DFT results

We ran B2GP-PLYP-D3(BJ)//ωB97X-D3(BJ) on gaseous MoF (name: molybdenum monofluoride) (remark: not checked against measurements) and found that its VIE is 7.95 eV, its adiabatic ionization energy is 7.90 eV and its vertical electron affinity EA_v is 0.78 eV. We ran PBE0-D3(BJ)//ωB97X-D3(BJ) on gaseous SnMe3(OPh) (name: trimethyl(phenoxo)tin) (remark: not checked against measurements) and found that its VIE is 7.62 eV, its adiabatic ionization energy is 7.22 eV, its adiabatic EA is 0.17 eV and its vertical detachment energy of the anion is 1.95 eV. When gaseous BMe(NEtMe) (name: (ethylmethylamido)(methyl)boron) is calculated with PBE0-D3(BJ)//ωB97X-D3(BJ) (remark: not checked against measurements), the VIE is 6.97 eV and the adiabatic ionization energy is 5.59 eV. When gaseous MoMe(CO) (name: carbonyl(methyl)molybdenum) is calculated with ωB97M-V//ωB97X-D3(BJ) (remark: not checked against measurements), the VIE is 7.55 eV, the adiabatic ionization energy is 6.79 eV and the vertical electron affinity EA_v is 0.73 eV. When gaseous RhOCl (name: chlorooxorhodium) is calculated with PBE0-D3(BJ)//ωB97X-D3(BJ) (remark: not checked against measurements), the VIE is 10.02 eV, the vertical electron affinity EA_v is 2.36 eV, the adiabatic EA is 2.91 eV and the vertical detachment energy of the anion is 3.17 eV. We ran PBE0-D3(BJ)//ωB97X-D3(BJ) on gaseous AlCl(SMe) (name: chloro(methanethiolato)aluminium) (remark: not checked against measurements) and found that its VIE is 8.21 eV, its adiabatic ionization energy is 7.32 eV, its vertical electron affinity EA_v is 1.44 eV, its adiabatic EA is 1.98 eV and its vertical detachment energy of the anion is 2.37 eV. When gaseous ReO(OMe) (name: methoxooxorhenium) is calculated with PBE0-D3(BJ)//ωB97X-D3(BJ) (remark: not checked against measurements), the VIE is 8.00 eV, the adiabatic ionization energy is 7.93 eV, the vertical electron affinity EA_v is 1.37 eV, the adiabatic EA is 1.57 eV and the vertical detachment energy of the anion is 1.83 eV. When gaseous WBr3 (name: tungsten tribromide) is calculated with r2SCAN-D4//ωB97X-D3(BJ) (remark: not checked against measurements), the VIE is 7.94 eV, the vertical electron affinity EA_v is 1.58 eV, the adiabatic EA is 1.95 eV and the vertical detachment energy of the anion is 2.54 eV. When gaseous GaCl(OH2) (name: aquachlorogallium) is calculated with CCSD(T)//ωB97X-D3(BJ) (remark: not checked against measurements), the VIE is 9.44 eV, the adiabatic ionization energy is 8.67 eV, the electron affinity (adiabatic, anion in loosely held pieces) is 0.33 eV and the VDE (anion optimizes to a loose complex of fragments) is 0.76 eV. When gaseous SiH(NMe2)3 (name: tris(dimethylamino)silane (3DMAS)) is calculated with PBE0-D3(BJ)//ωB97X-D3(BJ) (remark: not checked against measurements), the VIE is 7.39 eV and the adiabatic ionization energy is 7.11 eV. We ran r2SCAN-D4//ωB97X-D3(BJ) on gaseous Sb(vinyl) (name: vinylantimony) (remark: not checked against measurements) and found that its VIE is 7.95 eV, its adiabatic ionization energy is 7.94 eV, its vertical electron affinity EA_v is 1.12 eV, its adiabatic EA is 1.19 eV and its vertical detachment energy of the anion is 1.18 eV. When gaseous Nb(SiH3)Cl4 (name: tetrachloro(silyl)niobium) is calculated with PBE0-D3(BJ)//ωB97X-D3(BJ) (remark: not checked against measurements), the VIE is 9.27 eV, the adiabatic ionization energy (rearranged cation) is 7.52 eV, the vertical electron affinity EA_v is 2.34 eV, the adiabatic EA is 2.77 eV and the vertical detachment energy of the anion is 3.19 eV. We ran ωB97M-V//ωB97X-D3(BJ) on gaseous InMe(NH3) (name: ammine(methyl)indium) (remark: not checked against measurements) and found that its VIE is 6.83 eV and its adiabatic ionization energy is 6.59 eV. We ran ωB97M-V//ωB97X-D3(BJ) on gaseous VOCl3 (name: trichlorooxovanadium) (remark: not checked against measurements) and found that its VIE is 11.88 eV and its adiabatic ionization energy is 11.55 eV. When gaseous MoCl3(NCMe)2 (name: bis(acetonitrile)trichloromolybdenum) is calculated with ωB97M-V//ωB97X-D3(BJ) (remark: not checked against measurements), the VIE is 6.67 eV, the adiabatic ionization energy is 6.12 eV, the vertical electron affinity EA_v is 0.71 eV, the electron affinity (adiabatic, anion in loosely held pieces) is 1.79 eV and the VDE (anion optimizes to a loose complex of fragments) is 3.08 eV. When gaseous TiCp2Cl (name: chlorobis(cyclopentadienyl)titanium) is calculated with ωB97M-V//ωB97X-D3(BJ) (remark: not checked against measurements), the VIE is 6.93 eV, the adiabatic ionization energy is 6.90 eV, the vertical electron affinity EA_v is 0.51 eV, the adiabatic EA is 0.85 eV and the vertical detachment energy of the anion is 0.99 eV. We ran PBE0-D3(BJ)//ωB97X-D3(BJ) on gaseous (CH2SiH2)3 (name: 1,3,5-trisilacyclohexane) and found that its VIE is 9.87 eV and its adiabatic ionization energy is 9.18 eV. We ran PBE0-D3(BJ)//ωB97X-D3(BJ) on gaseous AlH2(OtBu) (name: (tert-butoxo)dihydridoaluminium) (remark: not checked against measurements) and found that its VIE is 9.68 eV and its adiabatic ionization energy is 9.08 eV. When gaseous BMe2(OH) (name: hydroxydimethylborane) is calculated with CCSD(T)//ωB97X-D3(BJ) (remark: not checked against measurements), the VIE is 11.02 eV and the adiabatic ionization energy is 10.06 eV. We ran r2SCAN-D4//ωB97X-D3(BJ) on gaseous OMCTS (name: octamethylcyclotetrasiloxane) (remark: this method's mean absolute error is over its lab check's limit) and found that its VIE is 8.69 eV. When gaseous LaMe3 (name: trimethyllanthanum) is calculated with CCSD(T)//ωB97X-D3(BJ) (remark: not checked against measurements), the VIE is 8.17 eV, the adiabatic ionization energy is 7.30 eV, the vertical electron affinity EA_v is 0.70 eV, the adiabatic EA is 0.75 eV and the vertical detachment energy of the anion is 0.81 eV. When gaseous NbOCl (name: chlorooxoniobium) is calculated with r2SCAN-D4//ωB97X-D3(BJ) (remark: not checked against measurements), the VIE is 8.02 eV, the adiabatic ionization energy is 7.89 eV, the vertical electron affinity EA_v is 1.45 eV, the adiabatic EA is 1.65 eV and the vertical detachment energy of the anion is 1.84 eV. When gaseous TMDSO (name: 1,1,3,3-tetramethyldisiloxane) is calculated with ωB97M-V//ωB97X-D3(BJ), the VIE is 10.12 eV and the adiabatic ionization energy is 9.39 eV. When gaseous SeMe(NCO) (name: (isocyanato)(methyl)selenium) is calculated with CCSD(T)//ωB97X-D3(BJ) (remark: not checked against measurements), the VIE is 8.74 eV, the adiabatic ionization energy is 8.57 eV, the adiabatic EA is 1.31 eV and the vertical detachment energy of the anion is 3.13 eV. When gaseous GaMe2(NiPr2) (name: (diisopropylamido)dimethylgallium) is calculated with B2GP-PLYP-D3(BJ)//ωB97X-D3(BJ), the VIE is 7.61 eV. When gaseous C2F3 (name: trifluorovinyl radical) is calculated with PBE0-D3(BJ)//ωB97X-D3(BJ) (remark: not checked against measurements), the VIE is 10.40 eV, the vertical electron affinity EA_v is 1.42 eV and the vertical detachment energy of the anion is 2.87 eV. When gaseous Rh(MeCp) (name: (methylcyclopentadienyl)rhodium) is calculated with r2SCAN-D4//ωB97X-D3(BJ) (remark: not checked against measurements), the VIE is 6.38 eV, the adiabatic ionization energy is 6.19 eV, the vertical electron affinity EA_v is 0.76 eV, the adiabatic EA is 0.77 eV and the vertical detachment energy of the anion is 0.83 eV. When gaseous CoCl2(SMe2) (name: dichloro(dimethyl sulfide)cobalt) is calculated with r2SCAN-D4//ωB97X-D3(BJ) (remark: not checked against measurements), the VIE is 8.48 eV, the vertical electron affinity EA_v is 1.73 eV, the adiabatic EA is 1.83 eV and the vertical detachment energy of the anion is 2.00 eV. When gaseous Hf(CF3)Cl3 (name: trichloro(trifluoromethyl)hafnium) is calculated with ωB97M-V//ωB97X-D3(BJ) (remark: not checked against measurements), the VIE is 11.37 eV, the adiabatic ionization energy (rearranged cation) is 9.82 eV, the vertical electron affinity EA_v is 1.13 eV, the adiabatic EA is 1.60 eV and the vertical detachment energy of the anion is 2.51 eV. We ran PBE0-D3(BJ)//ωB97X-D3(BJ) on gaseous BaCl2 (name: barium dichloride) (remark: not checked against measurements) and found that its VIE is 9.57 eV, its adiabatic ionization energy is 8.76 eV, its vertical electron affinity EA_v is 0.89 eV, its adiabatic EA is 0.98 eV and its vertical detachment energy of the anion is 1.04 eV. When gaseous NiCl2(OMe2) (name: dichloro(dimethyl ether)nickel) is calculated with r2SCAN-D4//ωB97X-D3(BJ) (remark: not checked against measurements), the VIE is 9.40 eV, the vertical electron affinity EA_v is 1.82 eV, the electron affinity (adiabatic, anion in loosely held pieces) is 2.05 eV and the VDE (anion optimizes to a loose complex of fragments) is 2.96 eV. We ran r2SCAN-D4//ωB97X-D3(BJ) on gaseous SnMe2 (name: dimethyltin) (remark: not checked against measurements) and found that its VIE is 7.86 eV, its adiabatic ionization energy is 7.56 eV, its vertical electron affinity EA_v is 0.78 eV, its adiabatic EA is 0.88 eV and its vertical detachment energy of the anion is 0.88 eV.